amorphous SiO2 with 4.1 OH per nm², reaction O-H* + SiPh(OMe)3 → O-SiPh(OMe)2* + MeOH (SiPh(OMe)3 = trimethoxy(phenyl)silane), 1.45 nm² cell, gas at 10 Pa; transition-state theory on ωB97M-V//r²SCAN+rVV10 (remark: r2SCAN+rVV10 missed its lab check on sticking probabilities; one patch of a glass that a learned potential made; the slab has a lower form); Arrhenius activation energy of the reaction from the adsorbed state (250 °C) 1.35 eV; log10 of the rate constant of the reaction from the adsorbed state in s⁻¹ (250 °C) -2.2; log10 of the reverse rate constant in s⁻¹ (250 °C) -2.4; log10 of the reaction probability per collision (250 °C) -8.5
amorphous Al2O3 with 7.2 OH per nm², reaction O-H* + MoO2Cl2 → O-MoO2Cl* + HCl at a full inhibitor layer of CF3COOH (bound by CF3COOH + OH* → C2O2F3* + H2O; 3.6 per nm²), less one molecule per cell,, 1.11 nm² cell, gas at 10 Pa; transition-state theory on rev-vdW-DF2//r²SCAN+rVV10 (remark: not checked against measurements; one patch of a glass that a learned potential made; the slab has a lower form; with estimated vibrations); Arrhenius activation energy of the reaction from the adsorbed state (400 °C) 0.89 eV; log10 of the rate constant of the reaction from the adsorbed state in s⁻¹ (400 °C) 6.6; log10 of the reverse rate constant in s⁻¹ (400 °C) 10.3; log10 of the reaction probability per collision (400 °C) -5.2
amorphous Si₃N₄ film surface with NH₂ and NH site densities of 4.3 and 4.3 nm⁻², respectively, reaction BuCCH → C6H9* + H* (by C-H scission, opening one of the surface's Si-N bonds; BuCCH = 1-hexyne), 1.16 nm² cell, gas at 10 Pa; transition-state theory on optB88-vdW//r²SCAN+rVV10 (remark: r2SCAN+rVV10 missed its lab check on sticking probabilities; its edge-sharing tetrahedra may be unusually reactive; one patch of a glass that a learned potential made; the slab has a lower form); Arrhenius activation energy of the reaction from the adsorbed state (250 °C) 1.63 eV; log10 of the rate constant of the reaction from the adsorbed state in s⁻¹ (250 °C) -3.6; log10 of the reverse rate constant in s⁻¹ (250 °C) -0.4; log10 of the forward rate per site in s⁻¹, ignoring the reverse reaction (250 °C) -9.0
bare Ru(0001) surface, reaction SiH3(NiPr2) → SiH2(NiPr2)* + H* (SiH3(NiPr2) = (diisopropylamino)silane) at a full inhibitor layer of butanethiol (bound by BuSH → C4H9S* + ½ H2; 5.7 per nm²), 1.57 nm² cell, gas at 10 Pa; transition-state theory on rev-vdW-DF2//r²SCAN+rVV10 (remark: not checked against measurements; from a constrained structure, not a true saddle; with estimated vibrations); Arrhenius activation energy of the reaction from the adsorbed state (250 °C) 5.18 eV; log10 of the rate constant of the reaction from the adsorbed state in s⁻¹ (250 °C) -37.2; log10 of the reaction probability per collision (250 °C) -52.8
amorphous HfO₂ with 6.7 OH/nm², reaction O-H* + Ru(EtCp)2 → O-Ru(EtCp)* + EtCpH (Ru(EtCp)2 = bis(ethylcyclopentadienyl)ruthenium) at a full inhibitor layer of acetylacetone (enol) (bound by Hacac + OH* → C5H7O2* + H2O; 3.3 per nm²), 1.19 nm² cell, gas at 10 Pa; transition-state theory on ωB97M-V//r²SCAN+rVV10 (remark: not checked against measurements; a higher saddle may lie on the way; a surface atom is drawn up, over an unknown barrier; an unconfirmed saddle; crowded by its periodic images; one patch of a glass that a learned potential made; with estimated vibrations); Arrhenius activation energy of the reaction from the adsorbed state (250 °C) 5.00 eV; log10 of the rate constant of the reaction from the adsorbed state in s⁻¹ (250 °C) -35.7
bare W(110) surface, reaction SiMe2(NMe2)2 → C6H17N2Si* + H* (by C-H scission; SiMe2(NMe2)2 = bis(dimethylamino)dimethylsilane), 1.13 nm² cell, gas at 10 Pa; transition-state theory on optB88-vdW//r²SCAN+rVV10 (remark: r2SCAN+rVV10 missed its lab check on sticking probabilities; with estimated vibrations); Arrhenius activation energy of the reaction from the adsorbed state (250 °C) 0.23 eV; log10 of the rate constant of the reaction from the adsorbed state in s⁻¹ (250 °C) 10.2; log10 of the reverse rate constant in s⁻¹ (250 °C) 5.6; log10 of the reaction probability per collision (250 °C) 0.0